DFT results

1. trigonal Ge5Si7 (P3m1, trigonal), biaxially strained by -1.5% in the (10-10) plane: DFT (PBE) unit-cell edge length c 19.18 Å, density 3.653 g cm⁻³, mean NN distance 2.379 Å, minimum first-shell coordination distance d_min of Si 2.355 Å, maximum first-shell bond length around silicon 2.409 Å, lattice strain perpendicular to the (10-10) planes 0.679 %
2. trigonal Sn4Si4C5Ge3 (P3m1, trigonal), biaxially strained by +1.5% in the (10-10) plane: rev-vdW-DF2 unit-cell edge length c 27.33 Å, density 5.043 g cm⁻³, mean NN distance 2.111 Å, minimum first-shell coordination distance d_min of Ge 2.289 Å, maximum first-shell bond length around germanium 2.759 Å, lattice strain perpendicular to the (10-10) planes -0.558 %
3. Sc2V2GeSi (P4mm), +2% uniaxial strain along [100]: DFT (PBE) unit-cell edge length c 7.212 Å, density 4.797 g cm⁻³, mean NN distance 2.628 Å, minimum first-shell coordination distance d_min of Ge 2.607 Å, maximum first-shell bond length around germanium 2.915 Å, average lateral strain -1.137 %
4. delta-AuSn (P63/mmc), +1% biaxial strain in the (10-10) plane: r2SCAN meta-GGA unit-cell edge length c 5.656 Å, density 11.33 g cm⁻³, mean NN distance 2.854 Å, minimum first-shell coordination distance d_min of Sn 2.879 Å, maximum first-shell bond length around tin 2.882 Å, lattice strain perpendicular to the (10-10) planes -1.579 % [observed: unstrained AuSn (NiAs type, P63/mmc): a = 4.314, c = 5.512 Å; unstrained AuSn (P63/mmc): density = 11.833 g/cm³ (287.8 K, specific gravity of alloy at this composition)]
5. beta-Ge3N4 (P63/m), +2.25% uniaxial strain along [1-100]: DFT (PBEsol) unit-cell edge length c 3.077 Å, density 5.201 g cm⁻³, mean NN distance 1.841 Å, minimum first-shell coordination distance d_min of Ge 1.839 Å, maximum first-shell bond length around germanium 1.864 Å, average lateral strain -0.670 % [observed: unstrained Ge3N4 (phase not stated): density = 5.25 g/cm³ (300 K); unstrained Ge3N4 (β, P63/m): a = 8.032, c = 3.078 Å]
6. hexagonal BAs (P6_3/mmc, hexagonal), uniaxial strain ε = +1.5% along [11-20]: rev-vdW-DF2 (remark: doubtful) unit-cell edge length c 7.428 Å
7. trigonal TaSiC2 (P3m1, trigonal), biaxially strained by -0.5% in the (10-10) plane: DFT (PBE) unit-cell edge length c 22.04 Å, density 7.843 g cm⁻³, mean NN distance 1.967 Å, minimum first-shell coordination distance d_min of C 1.920 Å, maximum first-shell bond length around carbon 2.174 Å, lattice strain perpendicular to the (10-10) planes 0.310 %
8. rhombohedral ordered Si0.5Sn0.5 (R-3m, rhombohedral), biaxially strained by -1% in the (11-20) plane: DFT (PBEsol) unit-cell edge length c 20.49 Å, density 4.602 g cm⁻³, mean NN distance 2.455 Å, minimum first-shell coordination distance d_min of Si 2.331 Å, maximum first-shell bond length around silicon 2.590 Å, lattice strain perpendicular to the (11-20) planes 0.586 %
9. HfZr2TiO8 (I-4), +2% uniaxial strain along [110]: DFT (PBEsol) unit-cell edge length c 10.37 Å, density 6.842 g cm⁻³, mean NN distance 1.972 Å, minimum first-shell coordination distance d_min of Hf 2.028 Å, maximum first-shell bond length around hafnium 2.057 Å, average lateral strain -0.979 %
10. hexagonal Mo3TlTe3 (P6_3/m, hexagonal), biaxially strained by -1.5% in the (10-10) plane: DFT (PBEsol) unit-cell edge length c 4.494 Å, density 8.419 g cm⁻³, mean NN distance 2.831 Å, minimum first-shell coordination distance d_min of Te 2.808 Å, maximum first-shell bond length around tellurium 2.835 Å, lattice strain perpendicular to the (10-10) planes 1.446 % [observed: unstrained Mo3TlTe3 (Tl2Mo6Se6 type, P63/m): a = 9.428, c = 4.583 Å (single crystal, X-ray diffraction)]
11. orthorhombic Zr3Ge3N8 (Imm2, orthorhombic): DFT (PBEsol) (remark: doubtful) unit-cell edge length c 9.101 Å
12. rhombohedral Ge2SiN4 (R3m, rhombohedral), biaxially strained by +4.5% in the (11-20) plane: DFT (PBEsol) unit-cell edge length c 14.60 Å, density 5.381 g cm⁻³, mean NN distance 1.914 Å, minimum first-shell coordination distance d_min of Ge 1.906 Å, maximum first-shell bond length around germanium 2.100 Å, lattice strain perpendicular to the (11-20) planes -1.415 %
13. trigonal Ga8N5As3 (P3m1, trigonal): rev-vdW-DF2 (remark: doubtful) unit-cell edge length c 32.20 Å
14. Rb2CsScF6 (I4/m), -2.4% biaxial strain in the (110) plane: r2SCAN meta-GGA unit-cell edge length c 9.472 Å, density 3.843 g cm⁻³, mean NN distance 2.245 Å, minimum first-shell coordination distance d_min of Rb 2.797 Å, maximum first-shell bond length around rubidium 2.839 Å, lattice strain perpendicular to the (110) planes 2.595 %
15. tetragonal CuMnSb (I-4m2, tetragonal), uniaxial strain ε = -1.5% along [100]: DFT (PBEsol) unit-cell edge length c 5.990 Å, density 7.502 g cm⁻³, mean NN distance 2.579 Å, minimum first-shell coordination distance d_min of Cu 2.579 Å, maximum first-shell bond length around copper 2.591 Å, average lateral strain 0.497 %
16. hexagonal CoCu (P-6m2, hexagonal), uniaxial strain ε = +1% along [11-20]: DFT (PBEsol) unit-cell edge length c 4.177 Å, density 9.238 g cm⁻³, mean NN distance 2.458 Å, minimum first-shell coordination distance d_min of Co 2.458 Å, maximum first-shell bond length around cobalt 2.532 Å, average lateral strain -0.327 %
17. trigonal Hg2Zn2S3Se (P3m1, trigonal): DFT (PBEsol) (remark: doubtful) unit-cell edge length c 13.38 Å
18. Pb2ZrTiO6 (P4mm), -3% biaxial strain in the (100) plane: DFT (PBEsol) unit-cell edge length c 4.136 Å, density 8.286 g cm⁻³, mean NN distance 2.035 Å, minimum first-shell coordination distance d_min of Zr 1.977 Å, maximum first-shell bond length around zirconium 2.159 Å, lattice strain perpendicular to the (100) planes 2.191 %
19. monoclinic Au3Bi2Sn (C2/m, monoclinic): DFT (PBEsol) (remark: doubtful) unit-cell edge length c 5.712 Å
20. tetragonal ZnO (P4_2/mnm, tetragonal), uniaxial strain ε = -2.25% along [100]: DFT (PBEsol) unit-cell edge length c 3.268 Å, density 5.481 g cm⁻³, mean NN distance 1.940 Å, minimum first-shell coordination distance d_min of Zn 1.940 Å, maximum first-shell bond length around zinc 2.014 Å, average lateral strain 0.814 % [observed: unstrained ZnO (wurtzite, P63mc): density = 5.7 g/cm³ (300 K)]
21. NiCuAl2 (P4/mmm), -0.5% biaxial strain in the (100) plane: DFT (PBEsol) unit-cell edge length c 5.858 Å, density 5.991 g cm⁻³, mean NN distance 2.494 Å, minimum first-shell coordination distance d_min of Cu 2.551 Å, maximum first-shell bond length around copper 2.929 Å, lattice strain perpendicular to the (100) planes 0.697 %
22. tetragonal Co2NiSi6 (I4/mmm, tetragonal), uniaxial strain ε = +2% along [100]: DFT (PBE) unit-cell edge length c 15.95 Å, density 4.880 g cm⁻³, mean NN distance 2.316 Å, minimum first-shell coordination distance d_min of Si 2.301 Å, maximum first-shell bond length around silicon 2.359 Å, average lateral strain -0.568 %
23. tetragonal CoNiAl2 (P4/mmm, tetragonal), biaxially strained by +1.2% in the (100) plane: DFT (PBEsol) unit-cell edge length c 5.824 Å, density 6.130 g cm⁻³, mean NN distance 2.465 Å, minimum first-shell coordination distance d_min of Co 2.458 Å, maximum first-shell bond length around cobalt 2.458 Å, lattice strain perpendicular to the (100) planes -1.326 %
24. tetragonal HfZrGe2O8 (I-4, tetragonal), uniaxial strain ε = -0.5% along [110]: DFT (PBE) unit-cell edge length c 10.66 Å, density 7.066 g cm⁻³, mean NN distance 1.851 Å, minimum first-shell coordination distance d_min of Hf 2.127 Å, maximum first-shell bond length around hafnium 2.277 Å, average lateral strain 0.164 %